First-principles data

Formula & Symmetry & Case & Functional & Remark & Result \\
\hline
AlB$_2$PAs$_2$ & Imm2 & - & GGA-PBEsol & - & volume 15.6 Å³ per atom \\
Ti$_3$TaNb$_3$C$_7$ & R3m & Cl on the C site (site 5 of 7), 3.57% Cl & optB88-vdW & doubtful: the average over energy may be far from the value at the Fermi level itself, and can even change the other way & electronic density of states near the Fermi level (within about 0.4 eV) 0.297 states/eV per atom \\
YScSn & P4/nmm & - & SevenNet-0 (machine-learned potential) & - & elastic constant C$_{44}$ 16.98 GPa; Poisson's ratio from the Hill-averaged bulk and shear moduli 0.393; polycrystalline P-wave velocity 4.146 km s⁻¹; polycrystalline transverse sound velocity 1.742 km s⁻¹; θ$_D$ from elastic constants 195.5 K \\
PtCu$_3$Al$_3$ & R3m & Zn on the Al site (next to 9 Al and 3 Pt), 1 in 12 & GAM & doubtful: it includes the strain energy of another functional's geometry & ΔE$_{sub}$ 0.41 eV \\
Mn$_2$InTaO$_6$ & R3 & neutral Ta-on-In antisite, 40-atom cell & HSE & - & calculated widest DOS gap near the Fermi level E$_F$ 2.531 eV; calculated energy of the lowest unoccupied state relative to the highest occupied state 0.000 eV; net μ$_{spin}$ per cell 2 Bohr magnetons; highest spin magnetic moment among all atomic sites 4.559 Bohr magnetons \\
MoRh$_7$ & Fm-3m & neutral C at an interstitial site, 32-atom cell & GGA-PBEsol & - & electronic density of states near the Fermi level (within about 0.4 eV) 1.115 states/eV per atom \\
Cs$_2$La$_2$SnPbF$_{12}$ & P3 & - & r²SCAN & doubtful & harmonic mean of the directional hole effective masses 6.116 m₀ \\
HfTi3Bi2P2 & P3m1 & (11-20) surface, 3.7 Å film & GGA-PBEsol & - & electronic density of states near the Fermi level (within about 0.2 eV) 0.751 states/eV per atom \\
Sn$_2$InSbTe$_5$ & P2$_1$ & 2D sheet, 2 layers & rVV10 & doubtful: differences from other cells or methods may come from unequal k-meshes, smearings or other settings & harmonic mean of the directional hole effective masses 0.180 m₀ \\
MgHgGa$_2$Al$_2$S$_6$Se$_2$ & P1 & - & r²SCAN & - & volume 23.3 Å³ per atom \\
BeZnS$_2$ & Pmn2$_1$ & (010) slab, 14.5 Å film & HSE & - & electron affinity (EA) 2.69 eV \\
Hf$_2$Ge & I4/mcm & - & SG4 & - & electronic density of states near the Fermi level (within about 0.4 eV) 0.441 states/eV per atom \\